a-InGaZnO4 (cooling rate 3 K/ps), In atom (bonded to 6 O and 1 H; to 6 O without the defect; 1.98 Å from the defect) at interstitial H (charge -1; as H on metal; nearest metals Zn at 1.8 Å, In at 2.0 Å, Zn at 2.1 Å, Ga at 3.1 Å and Ga at 3.4 Å) by r2SCAN (remark: not checked against measurements; a learned potential made the glass; usually not the lowest form at this charge; includes a lasting rearrangement of the glass; without the cell's charged background, about 0.2 eV higher per unit of positive charge; with the core hole its sign may differ) → In 1s binding energy shift in the initial-state approximation, relative to the In mean in the pristine film 0.37 eV, In 1s binding energy shift in the initial-state approximation, relative to the same atom without the defect 0.14 eV
amorphous In-Ga mixed oxide with a molar In-to-Ga ratio of 1:1, In atom (bonded to 6 O and 1 H; to 6 O without the defect; 2.33 Å from the defect) at interstitial H (charge -1; as H on metal; nearest metals In at 1.9 Å, In at 2.3 Å, In at 2.7 Å, In at 3.2 Å and Ga at 3.4 Å) by r2SCAN (remark: not checked against measurements; a learned potential made the glass; usually not the lowest form at this charge; without the cell's charged background, about 0.2 eV higher per unit of positive charge; with the core hole its sign may differ) → In 1s binding energy shift in the initial-state approximation, relative to the In mean in the pristine film 0.20 eV, In 1s binding energy shift in the initial-state approximation, relative to the same atom without the defect 0.26 eV